Within r²SCAN+rVV10, rhombohedral EuSn3I8 (R-3m) is found to have a ¹¹⁹Sn Mössbauer quadrupole splitting ΔEQ of 0.08 mm/s.